{"compound": "(0001) face of beta-Si3N4 carrying 6.0 NH2 sites and 6.0 NH sites per nm²", "system": "band of the rock of CH3 bonded to C (the 2nd highest in wavenumber of 3 such; 2 modes per cell) at the reacting site after the step N-H* + Hf(NEtMe)4 → N-Hf(NEtMe)3* + HNEtMe, 1.5 nm² cell", "method": "r2SCAN+rVV10", "remark": "such values missed their lab check in r2SCAN+rVV10; the product may have lower forms", "harmonic band position averaged over modes with intensities as weights [1/cm]": 891, "harmonic frequency of the deuterated isotopologue (D replacing H) [1/cm]": 729}